Simulation summary

r2SCAN+rVV10 gives the reaction B-O + CH3OH → B-OCH3 + H-O of one molecule with one B-O bond in borophosphosilicate glass (BPSG) with 3 B and 2 P atoms per 14 Si atoms (Si₂₈B₆P₄O₇₅ cell) (at one B–O bond, 1.37 Å long, picked to give a low transition state, the attacked B bound to 3 O and the leaving O bound to 1 B and 1 Si at 125° to the bond, once reacted) (remark: the glass is a bond-switching model) a B–O distance for the scissile bond (attacked to departing atom) of 2.20 angstrom, a B···O separation of the attacked centre and the guest molecule's O of 1.36 angstrom, an O(molecule)–H(transferred) distance of 3.17 angstrom and a distance between the leaving O and the transferred H of 0.97 angstrom.